Computed values

r²SCAN ΔSCF run on reduced-density amorphous InGaZnO4 (ρ = 5.53 g cm⁻³), O atom (neighbours Ga at 1.82 Å (which has 4 O), Ga at 1.89 Å (4 O), In at 2.18 Å (6 O); 2.99 Å from the defect) at an O vacancy holding one H (charge +1; as H on metal; the missing O was bonded to 1 Ga and 2 Zn; nearest metals Ga at 1.7 Å, Zn at 2.0 Å, Ga at 3.0 Å, Zn at 3.1 Å and Ga at 3.7 Å) (remark: not checked against measurements; a learned potential made the glass; without the cell's charged background, about 0.2 eV higher per unit of positive charge) finished: core-electron binding energy shift ΔCEBE of O 1s from the O mean in the defect-free film = 0.39 eV
r²SCAN ΔSCF on r²SCAN+rVV10 geometries run on (101)-oriented α-cristobalite SiO2 with a single-silanol surface concentration of 4.9 × 10¹⁴ cm⁻², O atom (in Cl3H2HfO3Si; bonded to Si and Hf) of the adsorbed product of the step Hf-O-H* + SiCl4 → Hf-O-SiCl3* + HCl (earlier: HfCl4 binds at O-H and loses Cl as HCl, then H2O replaces the grafted group's Cl with OH, releasing HCl (three times)), adsorbed at a surface density of 0.61 × 10¹⁴ per cm² (remark: not checked against measurements; the product may have lower forms) finished: O 1s XPS peak shift in binding energy, referenced to O with 2 bonded H neighbours in H2O vapour = -2.57 eV, O 1s binding-energy shift excluding final-state relaxation, relative to O coordinated to 2 H in gaseous H2O = 0.41 eV, screening term in ΔE_B(O 1s) relative to O bound to 2 H in H2O(g) = -2.98 eV